DFT results

With DFT-r2SCAN, we obtain for the (10-10) surface of zirconium gallium carbide (Zr4GaC3) (P6_3/mmc, No. 194) (terminated by Ga (out of Zr2GaC2) over 2 Zr (out of Zr4C2), 2 C (out of Zr2GaC2), Zr2Ga (out of Zr2GaC2), Zr2C2 (out of Zr4C2), Zr2C2 (out of Zr2GaC2) and Zr2GaC2) a mean in-plane tensile surface stress of 1.3 N/m.
With DFT-r2SCAN, we obtain for the (10-11) surface of Zr5Al3C (P63/mcm) (ending in half a plane of ZrAl over ZrAl and Zr) a mean in-plane tensile surface stress of 1.0 N/m.
Calculations on the (100) surface of tantalum tin antimonide (Ta6SnSb) (Pm-3, No. 200) (terminated by a half-occupied layer of Ta2Sb over Ta) with DFT-r2SCAN yield a mean in-plane tensile surface stress of 1.4 N/m.
Calculations on the (1110) surface of magnesium mercury cadmium telluride (MgHg2Cd2Te5) (I-4m2, No. 119) (terminated by MgHg2Cd2Te5 over MgHg2Cd2Te5) with r²SCAN+rVV10 yield a mean in-plane tensile surface stress of 0.3 N/m.
With DFT-r2SCAN, we obtain for the (001) surface of strontium niobium oxide (Sr3Nb2O7) (I4/mmm, No. 139) (terminated by O over Sr) a mean in-plane tensile surface stress of 1.1 N/m.
Calculations on the (103) surface of LaOs2Si2 (I4/mmm) (ending in Os over Si) with DFT-r2SCAN yield a mean in-plane tensile surface stress of 0.8 N/m.
Calculations on the (102) surface of V-Mn-Ru compound V2MnRu (P4/mmm, No. 123) (terminated by V2MnRu over V2MnRu) with DFT-r2SCAN yield a mean in-plane tensile surface stress of 0.4 N/m.
Calculations on the (10-2) surface of silver tin fluoride (AgSnF5) (C2/c, No. 15) (terminated by F over AgSnF3) with DFT-r2SCAN yield a mean in-plane tensile surface stress of 0.4 N/m.
Calculations on the (001) surface of strontium iron cobalt germanide (SrFeCoGe2) (I-4m2, No. 119) (terminated by a half-occupied layer of Sr over Ge) with DFT-r2SCAN yield a mean in-plane tensile surface stress of 0.9 N/m.
With DFT-r2SCAN, we obtain for the (001) surface of NbSiSb (P4/nmm) (ending in Sb over Nb) a mean in-plane tensile surface stress of 2.4 N/m.
With DFT-r2SCAN, we obtain for the (132) surface of Cu6Sn5 (C2/c) (ending in Cu6Sn5 over Cu6Sn5) a mean in-plane tensile surface stress of 1.1 N/m.
Calculations on the (101) surface of Ba-In compound BaIn4 (I4/mmm, No. 139) (terminated by a half-occupied layer of Ba over In) with DFT-r2SCAN yield a mean in-plane tensile surface stress of 0.7 N/m.
With DFT-r2SCAN, we obtain for the (111) surface of titanium rhodium boride (Ti2Rh6B) (Fm-3m, No. 225) (terminated by TiRh3 over B) a mean in-plane tensile surface stress of 1.1 N/m.
With DFT-r2SCAN, we obtain for the (0001) surface of Ca-Zn-Sn compound Ca4ZnSn2 (R-3m, No. 166) (terminated by Ca over Sn) a mean in-plane tensile surface stress of 0.6 N/m.
Calculations on the (001) surface of lanthanum silver antimonide (LaAgSb2) (P4/nmm, No. 129) (terminated by a half-occupied layer of Sb over La) with r²SCAN+rVV10 yield a mean in-plane tensile surface stress of 0.0 N/m.
Calculations on the (010) surface of C10H12Br10S8 (P-1, No. 2) (terminated by 2 H over S) with r²SCAN+rVV10 yield a mean in-plane tensile surface stress of 0.1 N/m.